trigonal TaSiC2 (space group P3m1), +1.6% biaxial strain in (0001), no Poisson relaxation by PET-MAD-S 1.6 (machine-learned potential) -> strain energy 8.393 meV atom⁻¹, average in-plane stress (σ_xx + σ_yy)/2 (tensile > 0) 6.660 GPa
cubic Cs2KAsF6 (space group Fm-3m) by r²SCAN -> V/N 19.6 Å^3/atom
rhombohedral ScHf2Fe9 (space group R-3m) by PET-OMat-S (machine-learned potential) -> E_f -0.21 eV atom⁻¹
Hf2V3Mo2 (space group R-3m) by vdW-DF2 -> electronic density of states near the Fermi level (within about 0.2 eV) 1.439 states/eV per atom
tetragonal Sc2NiIn8 (space group P4/mmm) by GGA-PBEsol -> lowest zone-centre optic mode frequency (negative when imaginary) 51.51 cm^-1
cubic Ca3MgO (space group Pm-3m) by HSEsol+SOC (remark: without LO-TO splitting) -> highest-frequency Γ mode without LO–TO splitting 266 cm^-1
rhombohedral HgZn3S3Te (space group R3m), ε_biax = -1.6% in the (0001) plane by PET-MAD-S 1.6 (machine-learned potential) -> V/N 22.5 Å^3/atom
tetragonal Cu3Sn (space group I4/mmm) by r²SCAN+SOC -> electronic density of states near the Fermi level (within about 0.2 eV) 0.227 states/eV per atom, mean Fermi speed 9.956 10⁵ m/s
tetragonal FePd2Ga (space group P4/mmm) by LDA (remark: doubtful) -> E_MAE (easy axis > 0) 0.140 meV atom⁻¹, magnetocrystalline anisotropy energy per unit volume (positive values favor an easy axis) 1.687 MJ/m³
Ti2VNi3 (space group R-3m), -1% uniaxial strain along [1-100] by PET-MAD-S 1.6 (machine-learned potential) -> V/N 12.7 Å^3/atom
tetragonal MoNi8 (space group I4/mmm) by PET-OMat-S (machine-learned potential) -> G_Hill 93.04 GPa, aggregate Young's modulus Y (VRH) 243.2 GPa, elastic constant C11 364.4 GPa, elastic constant C12 93.50 GPa, elastic constant C13 172.8 GPa, elastic constant C33 283.9 GPa
CoAu2CuIn (space group P3m1) by r²SCAN -> magnetic moment 0.37 μB per atom